Calculated properties

With vdW-DF-cx, we obtain for a sheet of CrSiTe3 [R-3] (1 layer) an electron affinity of 4.48 eV.
Calculations on the (001) surface plane of tetragonal gamma-LiAlO2 (6.3 Å thick film) with PW91 yield an electron affinity of 2.51 eV.
With LDA, we obtain for a (110) film of CdSe (about 8 Å thick, with S for the outermost Se) an electron affinity of 5.21 eV.
With PBE, we obtain for the (001) surface plane of MgHf2O5 [Cmcm, No. 63] (5.2 Å thick film) an electron affinity of 2.27 eV.
With AM05, we obtain for the (100) surface plane of stishovite (SiO2) (18.9 Å thick film) an electron affinity of 3.94 eV. As measured, SiO2 (amorphous) has an electron affinity of 0.9 eV (300 K, approximate).
With HSE06@PBE, we obtain for the (010) surface plane of BaSnO2 [P2_1/c, No. 14] (16.4 Å thick film) an electron affinity of 1.40 eV.
With r2SCAN, we obtain for the (11-20) surface plane of ZnSiN2 [P3m1, No. 156] (9.1 Å thick film) an electron affinity of 3.79 eV.
With HSE06, we obtain for the (001) surface plane of monoclinic wolframite ScNbO4 (10.1 Å thick film) an electron affinity of 3.19 eV.
Calculations on the (001) surface plane of MgGeO2 [Pnma, No. 62] (15.1 Å thick film) with SCAN yield an electron affinity of 3.68 eV.
Calculations on a sheet of PtS2 [P-3m1] (4 layers) with LDA yield an electron affinity of 5.18 eV.
With HSE06@PBE, we obtain for the (001) surface plane of rock-salt LiBr [Fm-3m, No. 225] (16.5 Å thick film) an electron affinity of 1.40 eV.
Calculations on the (001) surface plane of Na4OBr2 [I4/mmm, No. 139] (7.3 Å thick film) with HSE06@PBE yield an electron affinity of 1.70 eV.
With PBE, we obtain for the (110) surface plane of LiAgTe [F-43m, No. 216] (4.6 Å thick film) an electron affinity of 2.88 eV.
Calculations on an ultrathin sheet of As2S3 [P2_1/c, No. 14] (1 layer thick) with PBE+D3(BJ) yield an electron affinity of 3.80 eV.
Calculations on the (100) surface plane of ordered In0.75Ga0.25Te0.5Se0.5 [C2, No. 5] (12.2 Å thick film) with LDA yield an electron affinity of 4.59 eV.
With HSE06, we obtain for an ultrathin sheet of Sb2S3 [Pnma, No. 62] (2L) an electron affinity of 3.96 eV.